r2SCAN molecular dynamics gives a recoiling C atom in SiC [P63mc] (4H polytype, on one of the polytype's inequivalent sites, bonded to 4 Si, 192-atom cell at 0 K, kicked about 3° off [000-1], 3° from pointing at a bonded neighbour, on a line that passes 0.1 Å from the Si atom 1.9 Å ahead) (remark: not checked against measurements; from the kinematics of one head-on collision with a free atom) a minimum xenon ion kinetic energy to reach the recoil threshold for any stable defect of 303 eV and a minimum incident electron energy to transfer the threshold displacement energy (any surviving defect) of 373 keV.
r2SCAN molecular dynamics gives the Sb primary knock-on atom (PKA) in cubic AlSb [No. 216] (coordination 4 Al, 144-atom box, 0 K, recoil angle ≈3° to [100] and 52° to a PKA-to-neighbor bond vector, impact parameter b = 2.0 Å for Al 4.7 Å ahead) (remark: not checked against measurements; from the kinematics of one head-on collision with a free atom) a minimum xenon ion kinetic energy to reach the recoil threshold for any stable defect of 12.5 eV and a minimum incident electron energy to transfer the threshold displacement energy (any surviving defect) of 474 keV.